DFT results

In the lab, K (bcc, Im-3m) shows a mean surface energy of 0.149 J/m². With r²SCAN, we obtain for a (110)-oriented surface of K (elemental potassium) in P63/mmc, no. 194 a surface energy of 0.12 J/m².

Calculations on ordered Sb2Se2.5S0.5 in P21/m, no. 11 with Meep, on r²SCAN+rVV10 with the gap of HSE06 yield a wire-grid extinction ratio at 365 nm of 48.4 dB and a wire-grid transmittance at 365 nm of 60 %.